DFT results

Within rVV10, Os<sub>2</sub>Fe<sub>4</sub>GaSn [Amm2] (+1.2% biaxial strain in the (010) plane) is found to have a calculated energy gap of 0.00 eV.

HfMoW2Si4 [Pmmm] was studied in r2SCAN+SOC, where its calculated energy gap equals 0.00 eV.

Fe<sub>2</sub>MnB<sub>2</sub> [P4/mbm] was studied in HISS, where its calculated energy gap equals 0.00 eV.

RhC<sub>6</sub>N<sub>6</sub>H<sub>3</sub> [P-31m] (on the lattice of CoC6N6H3) was studied in DFT-HSE06, where its calculated energy gap equals 7.47 eV.

Within LAK, Sr<sub>2</sub>TeSe<sub>2</sub> [I4/mmm] (at 4 GPa) is found to have a calculated energy gap of 1.30 eV.

PdGaCl<sub>6</sub> [P-1] was studied in DFT-PBEsol, where its calculated energy gap equals 0.00 eV.

WPt<sub>2</sub>Co [Cmcm] (at 6 GPa) was studied in DFT-HSE06, where its calculated energy gap equals 0.00 eV.

Ga<sub>6</sub>P<sub>3</sub>AsSb<sub>2</sub> [P3m1] was studied in r2SCANh, where its calculated energy gap equals 0.40 eV.